First-principles data

- Sn_3/h-BN monolayer, most stable isomer lying flat on the surface: r2SCAN+rVV10 shortest Sn-Sn distance within the cluster 2.83 Å, shortest distance to a surface N atom 3.61 Å, net Bader charge on the cluster 0.07 e, net Hirshfeld spin moment on the cluster 1.8 μB, adhesion energy against the free cluster frozen in this shape (positive if bound) 0.47 eV
- 2-atom tin nucleus on the clean ZrN(100) surface, most stable isomer lying flat on the surface: r2SCAN+rVV10 shortest Sn-Sn distance within the cluster 3.19 Å, shortest distance to a surface N atom 2.24 Å, net Bader charge on the cluster -0.58 e, net Hirshfeld spin moment on the cluster 0.0 μB, adhesion energy against the free cluster frozen in this shape (positive if bound) 5.40 eV
- Sn_4/H:Si(100)-(2×1), each dimer atom singly H-capped, energetically preferred 3D or upright adsorption geometry: r2SCAN+rVV10 shortest Sn-Sn distance within the cluster 2.78 Å, shortest distance to a surface H atom 2.40 Å, net Bader charge on the cluster 0.12 e, net Hirshfeld spin moment on the cluster 0.0 μB, adhesion energy against the free cluster frozen in this shape (positive if bound) 0.65 eV